First-principles data

N diffusion along the (21-31) twin boundary in hcp Ru was studied in RPBE (remark: the same calculation in r2SCAN missed its lab check), where its segregation energy from its most stable site in bulk Ru (negative if bound) equals -1.58 eV.